Computed values

Calculations on AlFe$_{2}$Si$_{2}$ (No. 164) with HISS yield a volume of 11.8 A^3/atom.

Calculations on MgZnS2 (R3m) with N12 yield a volume of 20.5 A^3/atom.

With r2SCAN+SOC, we obtain for Mg3ZnIn2 (P4/mmm) a volume of 21.0 A^3/atom.

With GGA-PBEsol, we obtain for TiSi$_{3}$C$_{4}$ (No. 156) a volume of 10.9 A^3/atom.